| Crystal | Space group | System | Functional | Remark | Result |
|---|---|---|---|---|---|
| α-Al₂O₃ | R3̄c | Ga replacing Al complexed with Zn replacing Al, charge +1, spin 1, about C1 symmetry, nucleus: O with 3 Al at 1.88 to 1.98 Å and 1 Zn at 2.04 Å, 2.63 Å from the atom with the most spin | r2SCAN on HSE06 geometries | HSE06, which gave the structure, may spread the hole too far; in a test radical the isotropic part was over 25% off the all-electron value | isotropic ¹⁷O hyperfine coupling a -17.0 MHz; axial ¹⁷O hyperfine coupling b (A∥ = a + 2b) -17.0 MHz |
| baddeleyite-type HfO₂ | - | Sn replacing Hf complexed with Ta replacing Hf, charge 0, spin 1/2, about C1 symmetry, nucleus: O with 2 Hf at 2.02 to 2.10 Å and 1 Sn at 2.08 Å, 2.08 Å from the atom with the most spin | HSE06 | this charge is never the stable one | isotropic ¹⁷O hyperfine coupling a -67.8 MHz; axial ¹⁷O hyperfine coupling b (A∥ = a + 2b) -9.40 MHz; quadrupole coupling eQVzz/h of ¹⁷O -2.98 MHz; field-gradient asymmetry η 0.47; net spin on the atom (in its Voronoi cell) 0.062 electrons; net s spin on the atom (in its PAW sphere) 0.008 electrons |
| monoclinic ZrO2 | P21/c | Ga on Zr's site next to Sc on Zr's site, charge -1, spin 1/2, about C1 symmetry, nucleus: O with 1 Ga at 2.11 Å, 1 Zr at 2.28 Å and 1 Sc at 2.29 Å, with the most spin | PBEsol on HSE06 geometries | this charge is never the stable one | isotropic ¹⁷O hyperfine coupling a -24.8 MHz; axial ¹⁷O hyperfine coupling b (A∥ = a + 2b) -95.9 MHz; quadrupole coupling eQVzz/h of ¹⁷O -9.74 MHz; net spin on the atom (in its Voronoi cell) 0.671 electrons |
| β-Ga₂O₃ | C2/m | F replacing O complexed with Mg replacing Ga, charge +1, spin 1/2, on the O site with 3 Ga at a mean 1.91 Å and the Ga site with 6 O at a mean 2.00 Å, about C1 symmetry, nucleus: O with 3 Ga at 1.84 to 1.97 Å, 3.04 Å from the atom with the most spin | DD-PBE0 on HSE06 geometries | - | isotropic ¹⁷O hyperfine coupling a -3.86 MHz; axial ¹⁷O hyperfine coupling b (A∥ = a + 2b) -3.76 MHz; quadrupole coupling eQVzz/h of ¹⁷O 4.69 MHz; net spin on the atom (in its Voronoi cell) 0.019 electrons |